DFT results

Ti2CN [R-3m]
functional: LDA
density of states within about 0.2 eV of the Fermi level: 0.329 states/eV per atom

ordered Ga0.75Al0.25Sb [P-4m2]
functional: HSE06@PBE
calculated smallest direct gap: 0.974 eV

BaAlGeH [P3m1], -0.75% uniaxial strain along [0001]
functional: LDA
calculated smallest direct gap: 1.224 eV

Ba3Mg2HgB3O9F3 [R3]
functional: PBE+D3
remark: doubtful: the cell isn't fully relaxed
volume: 14.7 Å³ per atom

ZrW3N4 [C2/m]
functional: PET-OMat-S (machine-learned potential)
energy of formation: -0.39 eV per atom

CoNiPAs [Pmm2]
functional: TPSS
remark: doubtful: it includes the strain energy of another functional's geometry
energy of formation: -0.31 eV per atom

Pb4Sn2Ta2O13 [Imm2]
functional: PBEsol
density: 9.099 g/cm³
mean distance to the nearest neighbour: 2.066 Å
lattice constant a: 7.456 Å
lattice constant b: 7.514 Å
lattice constant c: 10.66 Å
mean distance from the Ta site to its 6 nearest neighbours: 1.979 Å

YGe2 [P6/mmm]
functional: PBEsol
energy of formation: -0.57 eV per atom